| formula | space group | case | method | result |
|---|---|---|---|---|
| MgAl2SiO6 | R-3 | - | GGA-PBEsol | E_form -2.86 eV per atom |
| LaNiSi | I41md | - | r²SCAN | mean atomic volume 20.4 Å³/atom |
| Si3GeSn2 | I-4m2 | +3% biaxial strain in the (001) plane | HSE | calculated band-gap energy 0.39 eV |
| Pd5SiP | P4/mmm | - | HSE12 | near-Fermi-level density of states (DOS, window half-width ≈ 0.2 eV) 0.315 states/eV per atom |